Relaxed structures from a DFT study of Zr at the Σ5 (310)[001] symmetric tilt grain boundary in fcc Rh

They can include metastable forms and reference structures, such as a clean host or a free molecule. Learned potentials proposed many of the starting structures, and made any amorphous part.

A periodic cell (Rh151Zr), relaxed in r2SCAN with the first 24 atoms held:
152
Lattice="7.6012 6.0093 0 -7.6012 6.0093 0 0 0 23.541" pbc="T T T"
Rh -1.9 2.79 0.584
Rh 1.9 2.79 0.584
Rh -1.9 8.799 0.584
Rh 1.9 8.799 0.584
Rh 0 0.885 0.99
Rh -3.801 6.894 0.99
Rh 0 6.894 0.99
Rh 3.801 6.894 0.99
Rh -5.701 5.105 1.767
Rh -1.9 5.105 1.767
Rh 1.9 5.105 1.767
Rh 5.701 5.105 1.767
Rh -1.9 2.1 21.774
Rh 1.9 2.1 21.774
Rh -1.9 8.109 21.774
Rh 1.9 8.109 21.774
Rh -3.8 3.89 22.551
Rh 0 3.889 22.551
Rh 3.8 3.89 22.551
Rh 0 9.899 22.551
Rh -5.701 5.795 22.957
Rh -1.9 5.795 22.957
Rh 1.9 5.794 22.957
Rh 5.701 5.795 22.957
Rh -3.799 3.305 2.259
Rh -0.001 3.306 2.259
Rh 3.801 3.302 2.264
Rh 0 9.313 2.264
Rh 1.901 1.508 2.849
Rh 1.902 7.516 2.848
Rh -1.899 1.51 2.859
Rh -1.899 7.516 2.852
Rh -3.802 5.707 3.477
Rh 0 5.707 3.478
Rh 3.802 5.704 3.479
Rh -0.002 11.714 3.478
Rh -1.901 3.908 4.102
Rh 1.901 3.905 4.102
Rh -1.901 9.905 4.11
Rh 1.899 9.913 4.102
Rh 0.003 2.113 4.679
Rh -3.803 8.116 4.684
Rh 0.003 8.116 4.685
Rh 3.797 8.121 4.679
Rh 5.7 6.337 5.24
Rh -5.706 6.322 5.26
Rh -1.902 6.332 5.262
Rh 1.902 6.322 5.26
Rh -3.804 4.527 5.88
Rh 0 4.527 5.879
Rh 3.8 4.516 5.885
Rh -0.002 10.525 5.885
Rh -1.903 2.724 6.494
Rh 1.877 2.707 6.473
Rh -1.903 8.725 6.52
Rh 1.921 8.716 6.473
Rh -0.004 0.926 7.071
Rh -3.801 6.934 7.082
Rh -0.007 6.934 7.083
Rh 3.797 6.934 7.071
Rh 5.698 5.136 7.638
Rh -5.712 5.143 7.659
Rh -1.903 5.119 7.652
Rh 1.905 5.142 7.66
Rh -3.82 3.337 8.281
Rh 0.013 3.337 8.282
Rh 3.805 3.33 8.29
Rh -0.01 9.34 8.29
Rh -1.905 1.537 8.886
Rh 1.934 1.544 8.904
Rh -1.904 7.511 8.911
Rh 1.859 7.553 8.903
Rh -3.818 5.723 9.51
Rh 0.011 5.723 9.512
Rh 3.803 5.798 9.482
Rh -0.008 11.808 9.481
Rh -1.903 3.927 10
Rh 1.941 3.936 10.006
Rh 1.853 9.946 10.005
Zr -1.901 10.001 10.154
Rh 0.034 2.188 10.752
Rh -3.818 8.08 10.806
Rh 0.014 8.079 10.803
Rh 3.763 8.198 10.751
Rh -5.737 6.228 11.197
Rh -1.904 6.232 11.194
Rh 1.931 6.228 11.198
Rh 5.698 6.413 11.2
Rh -1.904 3.192 12.357
Rh 1.895 3.197 12.361
Rh 1.897 9.207 12.36
Rh -1.905 9.13 12.457
Rh 3.828 5.079 12.736
Rh -0.043 11.087 12.734
Rh -3.809 5.09 12.757
Rh -0.006 5.091 12.757
Rh -5.715 6.882 13.548
Rh 1.904 6.882 13.548
Rh -1.906 6.831 13.578
Rh 5.695 6.882 13.585
Rh -0.004 2.682 14.049
Rh 3.795 8.691 14.049
Rh -3.829 8.676 14.069
Rh 0.02 8.676 14.069
Rh -1.905 4.458 14.641
Rh 1.902 4.48 14.626
Rh -1.905 10.488 14.649
Rh 1.888 10.49 14.625
Rh -0.004 0.282 15.266
Rh -3.813 6.285 15.266
Rh 0.005 6.284 15.266
Rh 3.798 6.291 15.265
Rh -1.902 2.093 15.902
Rh 1.891 2.086 15.895
Rh -1.902 8.098 15.892
Rh 1.906 8.095 15.895
Rh -3.807 3.886 16.467
Rh 0.001 3.887 16.467
Rh 3.795 3.886 16.469
Rh 0.001 9.896 16.469
Rh -5.707 5.677 17.045
Rh -1.904 5.68 17.042
Rh 1.899 5.678 17.045
Rh 5.697 5.68 17.049
Rh -0.004 1.482 17.669
Rh -3.805 7.491 17.663
Rh -0.001 7.492 17.663
Rh 3.799 7.491 17.668
Rh -1.902 3.296 18.287
Rh 1.898 3.295 18.288
Rh -1.902 9.303 18.284
Rh 1.9 9.304 18.288
Rh -3.802 5.088 18.862
Rh -0.004 5.088 18.862
Rh 3.798 5.087 18.865
Rh -0.004 11.096 18.864
Rh -5.705 6.885 19.437
Rh -1.904 6.885 19.435
Rh 1.896 6.884 19.437
Rh 5.697 6.885 19.439
Rh -0.002 2.683 20.063
Rh -3.802 8.691 20.063
Rh -0.002 8.692 20.063
Rh 3.799 8.693 20.063
Rh -1.901 4.502 20.692
Rh 1.9 4.502 20.692
Rh -1.901 10.51 20.693
Rh 1.9 10.511 20.692
Rh 0 0.29 21.278
Rh -3.801 6.299 21.277
Rh -0.001 6.299 21.278
Rh 3.8 6.299 21.278

A slab (Rh151Zr), relaxed in r2SCAN with the first 24 atoms held:
152
Lattice="7.6012 6.0093 0 -7.6012 6.0093 0 0 0 35.29" pbc="T T F"
Rh -1.902 2.07 15.888
Rh 1.899 2.069 15.888
Rh -1.902 8.079 15.888
Rh 1.899 8.079 15.888
Rh -3.802 3.863 16.633
Rh -0.002 3.863 16.633
Rh 3.799 3.863 16.633
Rh -0.002 9.872 16.633
Rh -5.702 5.768 17.058
Rh -1.902 5.768 17.058
Rh 1.899 5.768 17.058
Rh 5.699 5.768 17.058
Rh -1.902 2.848 18.229
Rh 1.899 2.848 18.229
Rh -1.902 8.857 18.229
Rh 1.899 8.857 18.229
Rh -0.002 0.94 18.611
Rh -3.802 6.949 18.611
Rh -0.002 6.949 18.611
Rh 3.799 6.949 18.611
Rh -5.702 5.164 19.42
Rh -1.902 5.164 19.42
Rh 1.899 5.164 19.42
Rh 5.699 5.164 19.42
Rh -1.906 3.291 6.494
Rh 1.895 3.291 6.495
Rh -1.906 9.3 6.494
Rh 1.895 9.3 6.495
Rh -3.805 5.057 7.043
Rh -0.005 5.057 7.043
Rh 3.796 5.057 7.043
Rh -0.005 11.066 7.043
Rh -5.705 6.87 7.573
Rh -1.905 6.87 7.573
Rh 1.896 6.87 7.573
Rh 5.697 6.87 7.573
Rh -0.006 2.651 8.119
Rh -3.806 8.661 8.119
Rh -0.005 8.661 8.119
Rh 3.795 8.661 8.119
Rh -1.906 4.493 8.759
Rh 1.895 4.493 8.759
Rh -1.906 10.503 8.759
Rh 1.895 10.503 8.759
Rh -0.004 0.302 9.365
Rh -3.804 6.311 9.365
Rh -0.004 6.311 9.365
Rh 3.797 6.311 9.365
Rh -1.904 2.077 9.946
Rh 1.897 2.077 9.946
Rh -1.904 8.086 9.946
Rh 1.897 8.086 9.946
Rh -3.804 3.882 10.555
Rh -0.004 3.882 10.555
Rh 3.797 3.882 10.556
Rh -0.004 9.891 10.555
Rh -5.704 5.674 11.141
Rh -1.903 5.674 11.141
Rh 1.897 5.674 11.141
Rh 5.698 5.674 11.141
Rh -0.003 1.472 11.761
Rh -3.804 7.481 11.762
Rh -0.003 7.481 11.762
Rh 3.797 7.481 11.762
Rh -1.903 3.264 12.361
Rh 1.898 3.264 12.361
Rh -1.903 9.273 12.361
Rh 1.898 9.273 12.361
Rh -3.803 5.068 12.95
Rh -0.003 5.068 12.95
Rh 3.798 5.068 12.951
Rh -0.003 11.077 12.951
Rh -5.704 6.869 13.543
Rh -1.904 6.868 13.543
Rh 1.897 6.869 13.543
Rh 5.698 6.868 13.543
Rh -0.003 2.662 14.162
Rh -3.804 8.671 14.161
Rh -0.003 8.672 14.162
Rh 3.798 8.671 14.161
Rh -1.902 4.473 14.779
Rh 1.899 4.473 14.779
Rh -1.902 10.483 14.779
Rh 1.899 10.483 14.779
Rh -0.001 0.261 15.372
Rh -3.801 6.271 15.371
Rh -0.002 6.271 15.372
Rh 3.799 6.271 15.371
Rh -3.801 3.356 19.916
Rh -0.002 3.357 19.915
Rh 3.8 3.355 19.917
Rh -0.002 9.364 19.917
Rh -1.901 1.562 20.504
Rh 1.899 1.559 20.496
Rh -1.901 7.566 20.497
Rh 1.899 7.567 20.496
Rh -3.805 5.758 21.128
Rh -0.001 5.758 21.127
Rh 3.799 5.757 21.127
Rh -0.004 11.766 21.127
Rh -1.904 3.955 21.748
Rh 1.902 3.954 21.745
Rh 1.892 9.962 21.745
Rh -1.904 9.958 21.751
Rh 0.001 2.157 22.332
Rh -3.805 8.159 22.336
Rh -0.002 8.159 22.337
Rh 3.792 8.165 22.333
Rh -5.711 6.354 22.929
Rh -1.903 6.36 22.927
Rh 1.905 6.353 22.928
Rh 5.699 6.374 22.903
Rh -3.81 4.57 23.527
Rh 0.003 4.569 23.525
Rh 3.806 4.56 23.536
Rh -0.012 10.569 23.536
Rh -1.905 2.762 24.15
Rh 1.884 2.752 24.127
Rh 1.911 8.761 24.127
Rh -1.903 8.762 24.163
Rh -0.012 0.966 24.726
Rh -3.808 6.973 24.731
Rh -0.001 6.973 24.731
Rh 3.804 6.973 24.726
Rh -5.723 5.169 25.345
Rh -1.904 5.156 25.334
Rh 1.914 5.169 25.345
Rh 5.697 5.156 25.349
Rh -3.819 3.394 25.922
Rh 0.009 3.394 25.921
Rh 3.82 3.386 25.942
Rh -0.03 9.396 25.943
Rh -1.906 1.575 26.538
Rh 1.909 1.582 26.512
Rh -1.905 7.574 26.532
Rh 1.881 7.592 26.51
Rh -3.817 5.727 27.164
Rh 0.007 5.727 27.164
Rh 3.825 5.769 27.166
Rh -0.035 11.78 27.166
Rh 1.94 3.949 27.722
Rh -1.904 3.96 27.704
Rh 1.852 9.959 27.722
Zr -1.902 10.02 28.023
Rh 0.042 2.167 28.24
Rh 3.75 8.175 28.24
Rh -3.831 8.115 28.265
Rh 0.023 8.114 28.266
Rh -5.736 6.345 28.794
Rh 1.927 6.346 28.795
Rh -1.904 6.408 28.799
Rh 5.696 6.552 28.891

A slab (Rh151Zr), relaxed in r2SCAN with the first 24 atoms held:
152
Lattice="7.6012 6.0093 0 -7.6012 6.0093 0 0 0 35.29" pbc="T T F"
Rh -1.902 2.07 15.888
Rh 1.899 2.069 15.888
Rh -1.902 8.079 15.888
Rh 1.899 8.079 15.888
Rh -3.802 3.863 16.633
Rh -0.002 3.863 16.633
Rh 3.799 3.863 16.633
Rh -0.002 9.872 16.633
Rh -5.702 5.768 17.058
Rh -1.902 5.768 17.058
Rh 1.899 5.768 17.058
Rh 5.699 5.768 17.058
Rh -1.902 2.848 18.229
Rh 1.899 2.848 18.229
Rh -1.902 8.857 18.229
Rh 1.899 8.857 18.229
Rh -0.002 0.94 18.611
Rh -3.802 6.949 18.611
Rh -0.002 6.949 18.611
Rh 3.799 6.949 18.611
Rh -5.702 5.164 19.42
Rh -1.902 5.164 19.42
Rh 1.899 5.164 19.42
Rh 5.699 5.164 19.42
Rh -1.905 3.291 6.494
Rh 1.895 3.291 6.494
Rh -1.905 9.3 6.494
Rh 1.895 9.3 6.494
Rh -3.805 5.057 7.043
Rh -0.005 5.057 7.042
Rh 3.796 5.057 7.043
Rh -0.005 11.066 7.043
Rh -5.705 6.87 7.573
Rh -1.904 6.87 7.573
Rh 1.896 6.87 7.573
Rh 5.697 6.87 7.573
Rh -0.005 2.652 8.119
Rh -3.806 8.661 8.119
Rh -0.005 8.661 8.119
Rh 3.795 8.661 8.119
Rh -1.906 4.493 8.759
Rh 1.895 4.493 8.759
Rh -1.905 10.503 8.759
Rh 1.895 10.503 8.759
Rh -0.004 0.302 9.365
Rh -3.804 6.311 9.365
Rh -0.004 6.311 9.365
Rh 3.797 6.311 9.365
Rh -1.904 2.077 9.946
Rh 1.897 2.077 9.946
Rh -1.904 8.086 9.946
Rh 1.897 8.086 9.946
Rh -3.804 3.882 10.555
Rh -0.004 3.882 10.556
Rh 3.797 3.882 10.555
Rh -0.004 9.891 10.555
Rh -5.704 5.674 11.141
Rh -1.903 5.674 11.141
Rh 1.897 5.674 11.141
Rh 5.698 5.674 11.141
Rh -0.003 1.472 11.762
Rh -3.804 7.481 11.762
Rh -0.003 7.481 11.762
Rh 3.797 7.481 11.761
Rh -1.903 3.264 12.361
Rh 1.898 3.264 12.361
Rh -1.903 9.273 12.361
Rh 1.898 9.273 12.361
Rh -3.803 5.068 12.95
Rh -0.003 5.068 12.95
Rh 3.798 5.068 12.95
Rh -0.003 11.077 12.95
Rh -5.704 6.869 13.543
Rh -1.904 6.868 13.543
Rh 1.897 6.869 13.543
Rh 5.697 6.868 13.543
Rh -0.003 2.662 14.162
Rh -3.803 8.672 14.161
Rh -0.003 8.671 14.161
Rh 3.798 8.672 14.162
Rh -1.902 4.473 14.779
Rh 1.899 4.473 14.779
Rh -1.902 10.483 14.779
Rh 1.899 10.483 14.779
Rh -0.001 0.261 15.372
Rh -3.802 6.271 15.372
Rh -0.001 6.271 15.372
Rh 3.8 6.271 15.372
Rh -3.802 3.354 19.924
Rh -0.002 3.355 19.917
Rh 3.799 3.355 19.917
Rh 0 9.364 19.917
Rh -1.903 1.558 20.498
Rh 1.898 1.56 20.497
Rh -1.901 7.569 20.497
Rh 1.899 7.567 20.498
Rh -3.804 5.757 21.127
Rh -0.002 5.759 21.124
Rh 3.798 5.756 21.13
Rh -0.004 11.768 21.125
Rh 1.896 3.953 21.749
Rh -1.899 3.953 21.753
Rh -1.903 9.963 21.75
Rh 1.892 9.961 21.753
Rh -0.008 2.147 22.337
Rh -3.803 8.159 22.333
Rh 0.002 8.156 22.337
Rh 3.799 8.175 22.317
Rh -5.707 6.36 22.923
Rh -1.9 6.359 22.922
Rh 1.905 6.361 22.933
Rh 5.691 6.36 22.932
Rh -3.804 4.565 23.536
Rh -0.016 4.563 23.516
Rh 3.797 4.565 23.54
Rh 0.01 10.572 23.516
Rh 1.899 2.756 24.142
Rh -1.907 8.765 24.142
Rh -1.911 2.752 24.156
Rh 1.904 8.761 24.155
Rh -0.008 0.972 24.736
Rh -3.805 6.953 24.718
Rh -0.001 6.982 24.737
Rh 3.797 6.964 24.746
Rh -5.711 5.167 25.343
Rh -1.898 5.168 25.343
Rh 1.896 5.167 25.339
Rh 5.696 5.167 25.338
Rh -3.805 3.382 25.946
Rh 0.007 3.401 25.908
Rh 3.796 3.386 25.927
Rh -0.017 9.41 25.907
Rh 1.895 1.578 26.521
Rh -1.907 7.587 26.521
Rh 1.905 7.59 26.548
Rh -1.915 1.58 26.551
Rh 0.017 5.746 27.168
Rh -3.806 5.758 27.165
Rh -0.026 11.755 27.167
Zr 3.795 5.753 27.377
Rh 1.844 3.932 27.744
Rh -1.885 3.97 27.714
Rh -1.851 9.943 27.744
Rh 1.879 9.98 27.715
Rh -3.804 8.173 28.247
Rh -0.009 2.149 28.252
Rh 0.001 8.158 28.251
Rh 3.796 8.25 28.327
Rh -5.714 6.392 28.785
Rh -1.897 6.39 28.785
Rh 1.826 6.413 28.901
Rh 5.764 6.41 28.9

A slab (Rh151Zr), relaxed in r2SCAN with the first 24 atoms held:
152
Lattice="7.6012 6.0093 0 -7.6012 6.0093 0 0 0 35.29" pbc="T T F"
Rh -1.902 2.07 15.888
Rh 1.899 2.069 15.888
Rh -1.902 8.079 15.888
Rh 1.899 8.079 15.888
Rh -3.802 3.863 16.633
Rh -0.002 3.863 16.633
Rh 3.799 3.863 16.633
Rh -0.002 9.872 16.633
Rh -5.702 5.768 17.058
Rh -1.902 5.768 17.058
Rh 1.899 5.768 17.058
Rh 5.699 5.768 17.058
Rh -1.902 2.848 18.229
Rh 1.899 2.848 18.229
Rh -1.902 8.857 18.229
Rh 1.899 8.857 18.229
Rh -0.002 0.94 18.611
Rh -3.802 6.949 18.611
Rh -0.002 6.949 18.611
Rh 3.799 6.949 18.611
Rh -5.702 5.164 19.42
Rh -1.902 5.164 19.42
Rh 1.899 5.164 19.42
Rh 5.699 5.164 19.42
Rh -1.905 3.291 6.495
Rh 1.895 3.291 6.495
Rh -1.906 9.3 6.495
Rh 1.895 9.3 6.495
Rh -3.805 5.057 7.043
Rh -0.005 5.056 7.043
Rh 3.796 5.057 7.043
Rh -0.005 11.066 7.043
Rh -5.705 6.87 7.574
Rh -1.905 6.87 7.574
Rh 1.896 6.87 7.574
Rh 5.697 6.87 7.574
Rh -0.005 2.651 8.12
Rh -3.806 8.661 8.12
Rh -0.005 8.661 8.12
Rh 3.795 8.661 8.12
Rh -1.906 4.493 8.759
Rh 1.895 4.494 8.759
Rh -1.906 10.503 8.759
Rh 1.895 10.503 8.759
Rh -0.004 0.302 9.365
Rh -3.804 6.311 9.365
Rh -0.004 6.311 9.365
Rh 3.797 6.311 9.365
Rh -1.904 2.077 9.947
Rh 1.897 2.077 9.947
Rh -1.904 8.086 9.947
Rh 1.897 8.086 9.947
Rh -3.804 3.882 10.556
Rh -0.004 3.882 10.556
Rh 3.797 3.882 10.556
Rh -0.004 9.891 10.556
Rh -5.704 5.674 11.141
Rh -1.903 5.674 11.141
Rh 1.897 5.674 11.141
Rh 5.698 5.674 11.141
Rh -0.003 1.472 11.762
Rh -3.804 7.481 11.762
Rh -0.003 7.481 11.762
Rh 3.797 7.481 11.762
Rh -1.902 3.264 12.361
Rh 1.898 3.264 12.361
Rh -1.902 9.273 12.361
Rh 1.898 9.273 12.361
Rh -3.803 5.068 12.951
Rh -0.003 5.068 12.951
Rh 3.798 5.068 12.95
Rh -0.003 11.077 12.951
Rh -5.704 6.869 13.543
Rh -1.904 6.869 13.543
Rh 1.897 6.868 13.543
Rh 5.697 6.868 13.543
Rh -0.003 2.662 14.162
Rh -3.803 8.671 14.161
Rh -0.003 8.671 14.161
Rh 3.798 8.671 14.161
Rh -1.902 4.473 14.779
Rh 1.899 4.473 14.779
Rh -1.902 10.483 14.779
Rh 1.899 10.482 14.779
Rh -0.001 0.261 15.372
Rh -3.802 6.271 15.371
Rh -0.001 6.271 15.372
Rh 3.799 6.27 15.371
Rh -3.802 3.356 19.916
Rh -0.001 3.356 19.913
Rh 3.8 3.358 19.916
Rh -0.001 9.365 19.914
Rh -1.902 1.558 20.497
Rh 1.902 1.56 20.496
Rh -1.904 7.569 20.497
Rh 1.898 7.567 20.497
Rh -3.803 5.756 21.126
Rh -0.004 5.756 21.127
Rh 3.798 5.76 21.134
Rh -0.002 11.766 21.126
Rh -1.902 3.952 21.746
Rh 1.899 3.951 21.75
Rh -1.905 9.96 21.75
Rh 1.896 9.961 21.746
Rh 0.004 2.155 22.326
Rh -3.804 8.159 22.339
Rh -0.01 8.165 22.327
Rh 3.797 8.162 22.332
Rh -5.701 6.361 22.927
Rh -1.905 6.361 22.927
Rh 1.892 6.362 22.924
Rh 5.704 6.363 22.923
Rh -3.804 4.566 23.526
Rh -0.002 4.559 23.528
Rh 3.798 4.578 23.517
Rh -0.004 10.569 23.528
Rh -1.904 2.757 24.138
Rh 1.897 8.767 24.14
Rh 1.906 2.757 24.156
Rh -1.913 8.765 24.156
Rh -0.013 0.965 24.704
Rh -3.805 6.981 24.75
Rh 0.006 6.974 24.704
Rh 3.796 6.968 24.738
Rh -5.697 5.175 25.341
Rh -1.912 5.174 25.34
Rh 1.895 5.168 25.337
Rh 5.699 5.168 25.337
Rh -3.804 3.364 25.91
Rh -0.008 3.397 25.918
Rh -0.001 9.406 25.919
Rh 3.796 3.377 25.964
Rh -1.892 1.568 26.522
Rh 1.882 7.575 26.522
Rh 1.91 1.576 26.558
Rh -1.922 7.586 26.56
Rh -0.034 5.772 27.135
Rh 0.021 11.78 27.135
Rh -3.805 5.734 27.152
Rh 3.796 5.725 27.194
Rh -1.913 3.939 27.697
Rh 1.858 3.979 27.728
Rh 1.905 9.948 27.698
Rh -1.867 9.989 27.729
Rh 3.795 8.138 28.234
Rh 0.009 2.143 28.255
Rh -0.016 8.153 28.254
Zr -3.806 8.247 28.506
Rh -5.685 6.383 28.845
Rh -1.922 6.385 28.848
Rh 1.869 6.401 28.796
Rh 5.723 6.401 28.796
